{"compound": "W₂S₃Se", "system": "freestanding sheet, +0.5% in-plane uniaxial strain perpendicular to the shortest lattice vector", "method": "GGA-PBEsol", "in-plane transverse strain [%]": -0.096}
{"compound": "SnHfS₂Te₂", "system": "freestanding sheet, +3% in-plane uniaxial strain perpendicular to the shortest lattice vector", "method": "GGA-PBEsol", "in-plane transverse strain [%]": -1.032}
{"compound": "Ge₂TeSe", "system": "freestanding sheet, uniaxially strained by +1% along a shortest lattice vector", "method": "GGA-PBE", "in-plane transverse strain [%]": -0.651}
{"compound": "TaWS4", "system": "sheet, +4.5% uniaxial strain along a shortest lattice vector", "method": "GGA-PBE", "in-plane transverse strain [%]": -1.230}